{"compound": "aqueous cleavage of the Si-H bond of SiH(NH2)2-H (a cluster model of hydrogen-rich nitride or polysilazane) by water", "system": "associative mechanism, in pure water, 3 extra water molecules treated explicitly", "method": "ωB97M-V/SMD//B3LYP-D4", "remark": "this method missed its lab check", "electronic energy of INT3 (adduct) relative to the separated reactants [kJ mol⁻¹]": -76.2, "electronic energy of the fourth transition state relative to the separated reactants (Si-O forms and 2 H transfers) [kJ/mol]": -18.3, "relative electronic energy of intermediate 4 (adduct, separated reactants = 0) [kJ mol⁻¹]": -94.8, "E_el(TS5, Si–H cleavage) − E_el(separated reactants) [kJ mol⁻¹]": -16.0, "electronic energy of the fifth intermediate relative to the separated reactants (with the bond broken and a new group on the center) [kJ/mol]": -54.1, "electronic energy of the sixth transition state relative to the separated reactants (H transfer) [kJ/mol]": -41.3}